Computed values

Formula; Method; Result
Nb3Si2(100) (P4/mbm)/Ba3W2O9(11-23) (R-3c) junction; r²SCAN+rVV10; "d_min (film–substrate) 2.02 Å; interfacial dipole shift 0.401 eV"
IrO2(100) (P4_2/mnm)/ZrO2(100) (P4_2/nmc) junction; r²SCAN+rVV10; "d_min (film–substrate) 1.93 Å; interfacial dipole shift 2.03 eV"
Au(110) (Fm-3m)/LaSb5O12(10-14) (R-3m) junction; r²SCAN+rVV10; "d_min (film–substrate) 2.15 Å; interfacial dipole shift -0.466 eV"
Pt(100) (Fm-3m)/LaMg2(100) (Fd-3m) junction, lattice match 4; r²SCAN+rVV10; d_min (film–substrate) 2.59 Å
P-3m1 CaMg2N2(0001) on Fd-3m Si(111); r²SCAN+rVV10; d_min (film–substrate) 1.73 Å
Al(110) (Fm-3m)/PbZrO3(100) (Pbam) junction, lattice match 4; r²SCAN+rVV10; "d_min (film–substrate) 1.80 Å; interfacial dipole shift 0.563 eV"
Cu6Sn5(100) (C2/c)/Ti3Se4(10-10) (P6_3/m) junction; r²SCAN+rVV10; "d_min (film–substrate) 2.41 Å; contact potential difference 0.948 eV"
Pt(100) (Fm-3m)/SrWO4(001) (I4_1/a) junction; r²SCAN+rVV10; "d_min (film–substrate) 2.16 Å; interfacial dipole shift 1.54 eV"
Fm-3m Ag(111) on Cmc21 Si2N2O(010); r²SCAN+rVV10; "d_min (film–substrate) 2.30 Å; interfacial dipole shift -1.09 eV"
Pnma MoGe2(101) on Pmc21 AlInN2(010) [wurtzite (10-10)]; r²SCAN+rVV10; "d_min (film–substrate) 1.88 Å; interfacial dipole shift 0.467 eV"
Cmcm ZrSi2(021) on Pm-3m KMgF3(110), fit 2; r²SCAN+rVV10; "d_min (film–substrate) 2.30 Å; interfacial dipole shift 1.38 eV"
Ta2Se(001) (P4/nmm)/AlN(10-10) (P6_3mc) junction; r²SCAN+rVV10; "d_min (film–substrate) 2.77 Å; interfacial dipole shift -0.610 eV"
Pm-3m ThTe(110) on Fm-3m K2S(110), fit 2; r²SCAN+rVV10; "d_min (film–substrate) 3.16 Å; interfacial dipole shift 1.18 eV"
ZrRu(111) (Pm-3m)/Bi2OS2(001) (P4/nmm) junction; r²SCAN+rVV10; "d_min (film–substrate) 2.33 Å; interfacial dipole shift -1.53 eV"
Fddd TiGe2(111) on I-42d ZnCN2(110); r²SCAN+rVV10; "d_min (film–substrate) 2.07 Å; interfacial dipole shift -0.639 eV"
Cs(110) (Im-3m)/LaBr3(10-10) (P6_3/m) junction; r²SCAN+rVV10; "d_min (film–substrate) 3.44 Å; interfacial dipole shift -1.66 eV"